First-principles data

fcc cobalt, spins alternating (001) planes; GGA-PBEsol (remark: doubtful); energy relative to the ferromagnetic start: 127.4 meV per Co atom
Ba3SrCo4O12 (space group Pm), spins alternating (001) planes; GGA-PBE (remark: doubtful: it includes the strain energy of another functional's geometry); energy relative to the ferromagnetic start: -1.34 meV per Co atom
WCoGe (space group P-62m), no spin; r²SCAN (remark: doubtful: it includes the strain energy of another functional's geometry); energy relative to the ferromagnetic start: 131.0 meV per Co atom
Co3TlN (space group Pm-3m), no spin; GGA-PBE; energy relative to the ferromagnetic start: 68.69 meV per Co atom
TaNbCo4 (space group R-3m), no spin; BLYP (remark: doubtful: it includes the strain energy of another functional's geometry); energy relative to the ferromagnetic start: 1.60 meV per Co atom
CdCoF4 (space group Cmmm), spins alternating (110) planes; PBEsol+U (remark: doubtful: it includes the strain energy of another functional's geometry); energy relative to the ferromagnetic start: -1.31 meV per Co atom